Simulation summary

crystal  symmetry  system  method  remark  result
GeLaRh  I4_1md, tetragonal  -  r2SCAN  -  electron-phonon resistivity at 300 K 168.4 μΩ·cm
CoFe2Ge  P4/mmm, tetragonal  same cell size and shape as Fe2SiGe  HSE06  doubtful; without LO-TO splitting  highest phonon wavenumber at q = 0 (without LO–TO splitting) 392 1/cm
AlCu2GaSe2Te2  C2, monoclinic  -  r2SCAN  -  cell volume per atom 24.5 A^3/atom
Ag2Na4PSb  Amm2, orthorhombic  -  LDA  doubtful: it includes the strain energy of another functional's geometry  E_form -0.33 eV per atom
MnNi2Al3  P4/mmm  -  PBEsol  -  mass density 5.837 g/cm³; nearest-neighbor distance averaged over all atoms 2.487 angstrom; lattice parameter a 2.802 angstrom; c lattice constant 9.179 angstrom; ⟨d⟩ from the Ni site to its 8 NNs 2.474 angstrom
B2Cl3I3  P-6, hexagonal  at a pressure of 1.5 GPa  HSE06+D3  -  minimum optical phonon frequency ω_min at the Γ point (imaginary modes negative) 36.14 1/cm
GaWCN  P3m1  -  r2SCAN  -  E_form 0.08 eV per atom
SrAuZn2Ga  Imm2  -  OFR2  -  DOS near E_F (about ±0.2 eV) 0.472 states/eV per atom